Simulation summary

Formula & Symmetry & Case & Theory & Remark & Result & experiment \\
\hline
NiN2O2F4 & Pnnm & - & r2SCAN+rVV10 & - & bulk modulus K 45 GPa & - \\
monoclinic Zr5O3 & No. 15 & - & r2SCAN & - & heat of formation -2.16 eV atom⁻¹ & - \\
LiMgMoN3 & Cc & - & HSE06 & - & calculated Eg^dir 3.32 eV & - \\
Zr2Mn3Ga & P63/mmc & - & PBEsol & - & heat of formation -0.31 eV atom⁻¹ & - \\
triclinic CsBiMoSe5 & No. 1 & - & r2SCAN & - & mean atomic volume 34.1 Å³/atom & - \\
monoclinic VPd3S & No. 9 & - & r2SCAN & - & total magnetic moment per atom 0.00 μ_B/atom & - \\
GaAl2MoTe6 & C2 & - & r2SCAN+rVV10 & - & theoretical density 5.32 g cm⁻³; signed distance to the hull of all other phases (positive above) 73 meV atom⁻¹; crystal binding energy relative to isolated atoms 3.52 eV atom⁻¹ & - \\
MgSe & P4/nmm & - & r2SCAN & - & high-frequency dielectric constant ε∞ (r2SCAN) 4.69 & MgSe (rock-salt, Fm-3m): electronic permittivity 5.95 \\
trigonal Fe6InRh5O18 & No. 162 & - & r2SCAN+U & the magnetic order is undecided & total magnetic moment per atom 0.33 μ_B/atom & - \\
YMnCoSi2 & P4/nmm & (104) surface & r2SCAN & - & specific surface energy 1.66 J m-2 & - \\
rhombohedral Pm3Sc3Tl2C2 & No. 166 & - & r2SCAN & - & theoretical density 7.43 g cm⁻³; signed distance to the hull of all other phases (positive above) 71 meV atom⁻¹; Fermi-level density of states 0.12 per eV per atom & - \\
hexagonal HfNbMn4 & No. 186 & (21-30) facet & r2SCAN & - & work function φ 3.98 eV & - \\